low-density amorphous InGaZnO4 (5.24 g/cm³), O atom (bonded to 1 Ga and 2 Zn; 3.11 Å from the defect) at an O vacancy holding one H (charge +1; as H on metal; the missing O was bonded to 1 In, 2 Ga and 1 Zn; nearest metals Ga at 2.0 Å, Ga at 2.0 Å, Zn at 2.1 Å, In at 2.4 Å and Zn at 3.7 Å) by r²SCAN (remark: such values missed their lab check; a learned potential made the glass; the structure isn't a minimum in HSE06) -> ¹⁷O quadrupole coupling C_Q (eQV_zz/h) 4.27 MHz, η (EFG) 0.30